First-principles data

DD-r2SCAN run on alpha-quartz SiO2 (P3221), C on O's site next to interstitial K, net spin 2 μB at charge +1 and 1 μB at charge 0, in a metastable form at charge +1 (remark: one vibration describes it poorly; such values missed their lab check) finished: dimensionless Huang–Rhys coupling constant S for the defect relaxing in charge state +1 from its charge 0 geometry = 89, energy of the effective phonon mode at charge +1, 1D configuration coordinate for the +1/0 transition = 27 meV, dimensionless Huang–Rhys coupling constant S for the defect relaxing in charge state 0 from its charge +1 geometry = 32, energy of the effective phonon mode at charge 0, 1D configuration coordinate for the +1/0 transition = 36 meV, emission FWHM at 0 K for electron capture in charge state +1 = 0.50 eV